{"compound": "Zr2Ti2CrN5", "space_group": "No. 8", "system": "spins up-up-down", "method": "sX-LDA", "largest spin moment on one atom [μB]": 3.027}
{"compound": "RhSn", "space_group": "Pm-3m", "method": "HSEsol", "density of states within about 0.2 eV of the Fermi level [states/eV per atom]": 0.510, "mean Fermi velocity [10⁵ m/s]": 6.981}
{"compound": "Ag2BiGaSe4", "space_group": "No. 2", "system": "C2/m order", "method": "r2SCAN meta-GGA", "density of states within about 0.4 eV of the Fermi level [states/eV per atom]": 0.187}
{"compound": "Zr3GeAs", "space_group": "No. 63", "method": "r2SCAN+D3(BJ)", "volume [Å³/atom]": 20.9}
{"compound": "CuNiO2", "space_group": "No. 47", "system": "-0.5% uniaxial strain along [010]", "method": "DFT (PBEsol)", "density of states within about 0.4 eV of the Fermi level [states/eV per atom]": 0.556, "energy relative to the unstrained cell [meV/atom]": 0.151, "uniaxial stress, positive in tension [GPa]": -0.901}
{"compound": "sanmartinite (zinc tungstate)", "system": "+2% biaxial strain in the (010) plane", "method": "r2SCAN meta-GGA", "mean electron mass [m_e]": 1.81}
{"compound": "Nb4SnC3", "space_group": "No. 194", "method": "vdW-DF2", "density of states within about 0.4 eV of the Fermi level [states/eV per atom]": 0.418}
{"compound": "Y3PdMg2", "space_group": "P4/mmm", "method": "DFT (PBEsol)", "energy of formation [eV/atom]": -0.35}